We ran DD-PBE0 on Cl on O's site in amorphous In-Ga-Zn oxide (In:Ga:Zn = 5:1:6) (at an O site originally bonded to Ga at 1.82 Å, In at 2.13 Å, In at 2.19 Å) (remark: a learned potential made the glass; not checked against measurements; one site in one model) and found that its Fermi level, counted upwards from the conduction band minimum, at which the ion takes two electrons and parts into a neutral O vacancy and a distant ion (charge +1) is 0.39 eV.
We ran r2SCAN on F on O's site in amorphous In-Ga-Zn oxide (In:Ga:Zn = 2:1:2) (at an O site originally bonded to Zn at 1.93 Å, Zn at 1.93 Å, In at 2.16 Å, In at 2.22 Å) (remark: a learned potential made the glass; not checked against measurements; one site in one model) and found that its Fermi level, counted upwards from the conduction band minimum, at which the ion takes two electrons and parts into a neutral O vacancy and a distant ion (charge +1) is 1.08 eV.
We ran HISS on the F dopant at the O site of amorphous In-Zn-O with cation ratio In:Zn = 1:3 (at an O site originally bonded to In at 2.08 Å, In at 2.11 Å, Zn at 2.15 Å, In at 2.35 Å) (remark: a learned potential made the glass; not checked against measurements; one site in one model) and found that its Fermi level, counted upwards from the conduction band minimum, at which the ion takes two electrons and parts into a neutral O vacancy and a distant ion (charge +1) is 0.36 eV.
We ran HSE06 (relaxed in HSE06) on the F dopant at the O site of amorphous In-Ga-O with cation ratio In:Ga = 3:1 (at an O site originally bonded to Ga at 1.95 Å, In at 2.14 Å, In at 2.26 Å, In at 2.45 Å) (remark: a learned potential made the glass; not checked against measurements; one site in one model; includes a lasting rearrangement of the glass) and found that its Fermi level, counted upwards from the conduction band minimum, at which the ion takes two electrons and parts into a neutral O vacancy and a distant ion (charge +1) is 0.92 eV.
We ran HSE06 on the F dopant at the O site of amorphous Ga-Zn-O with cation ratio Ga:Zn = 1:5 (at an O site originally bonded to Zn at 1.90 Å, Zn at 1.95 Å, Zn at 1.99 Å, Zn at 2.06 Å) (remark: a learned potential made the glass; not checked against measurements; one site in one model) and found that its Fermi level, counted upwards from the conduction band minimum, at which the ion takes two electrons and parts into a neutral O vacancy and a distant ion (charge +1) is 0.16 eV.
When substitutional F at the O site in low-density amorphous InGaZnO4 (ρ = 5.53 g/cm³) (mean over sites) is calculated with HSE06 (remark: a learned potential made the glass; not checked against measurements; some of the neutral vacancies are shallow in r2SCAN, and may ionise in a larger cell), the Fermi level, counted upwards from the conduction band minimum, at which the ion takes two electrons and parts into a neutral O vacancy and a distant ion (charge +1) is 0.37 eV.
We ran HSE06 on F on O's site in amorphous In2O3 (at an O site originally bonded to In at 2.15 Å, In at 2.17 Å, In at 2.20 Å, In at 2.33 Å) (remark: a learned potential made the glass; not checked against measurements; one site in one model) and found that its Fermi level, counted upwards from the conduction band minimum, at which the ion takes two electrons and parts into a neutral O vacancy and a distant ion (charge +1) is 0.90 eV.
We ran HSE06 on F_O in amorphous In-Ga-Zn-O (In:Ga:Zn = 4:1:1) (at an O site originally bonded to Ga at 1.85 Å, Ga at 1.87 Å, In at 2.13 Å) (remark: a learned potential made the glass; not checked against measurements; one site in one model) and found that its Fermi level, counted upwards from the conduction band minimum, at which the ion takes two electrons and parts into a neutral O vacancy and a distant ion (charge +1) is 0.89 eV.
We ran HSE06 on the F dopant at the O site of amorphous In-Zn-O with cation ratio In:Zn = 2:1 (at an O site originally bonded to In at 2.07 Å, In at 2.15 Å, In at 2.23 Å, In at 2.52 Å) (remark: a learned potential made the glass; not checked against measurements; one site in one model) and found that its Fermi level, counted upwards from the conduction band minimum, at which the ion takes two electrons and parts into a neutral O vacancy and a distant ion (charge +1) is 0.60 eV.
We ran HSE06 (relaxed in HSE06) on the F dopant at the O site of amorphous In-Ga-O with cation ratio In:Ga = 1:2 (at an O site originally bonded to Ga at 1.84 Å, In at 2.11 Å, In at 2.19 Å) (remark: a learned potential made the glass; not checked against measurements; one site in one model) and found that its Fermi level, counted upwards from the conduction band minimum, at which the ion takes two electrons and parts into a neutral O vacancy and a distant ion (charge +1) is 0.26 eV.
We ran HSE06 on the Cl dopant at the O site of amorphous Ga-Zn-O with cation ratio Ga:Zn = 1:2 (at an O site originally bonded to Ga at 1.89 Å, Zn at 1.96 Å, Zn at 2.01 Å, Zn at 2.02 Å) (remark: a learned potential made the glass; not checked against measurements; one site in one model) and found that its Fermi level, counted upwards from the conduction band minimum, at which the ion takes two electrons and parts into a neutral O vacancy and a distant ion (charge +1) is 0.29 eV.